DFT results

At the HISS level, KTiPSe5 (C2/m) shows a calculated minimum direct band gap of 2.316 eV.
According to r2SCAN meta-GGA, Sn2PbSi3C4Ge2 (P1) (remark: doubtful: the cell and its end members may not have kept one structure) has a ΔE_mix vs. Cm Sn3Si3C4Ge2 and Cm Pb3Si3C4Ge2 of 38.28 meV atom⁻¹.
At the HSE06 hybrid DFT level, CdSn3Se4 (P4/mmm) shows a calculated E_gap of 0.00 eV.
At the vdW-DF3-opt2 level, a (010)-oriented CuTiGe surface (Pnma) (d_slab = 9.5 Å) (remark: doubtful: it includes the strain energy of another functional's geometry) shows a surface energy per unit area of 2.00 J/m^2.
According to v2-sregTM, a (110) film of Hf5In3 (about 11 Å thick ({100} on the underlying cubic axes)) has a N(E) within ~0.2 eV of EF of 1.002 states/eV per atom.
According to optB86b-vdW, Sr2Ni5PdSn (Cm) (remark: doubtful: it includes the strain energy of another functional's geometry) has an E_f of -0.15 eV per atom.
According to r²SCAN+rVV10, Cd substituting for Ag in AgCuFe2O4 (P-6m2) (1 in 4) has a net spin magnetisation per cell of 39 μ_B and a highest spin moment of any atom of 4.035 μ_B.
According to HSE06 hybrid DFT, PtPdSi (Pnma) has a N(E) within ~0.4 eV of EF of 0.141 states/eV per atom.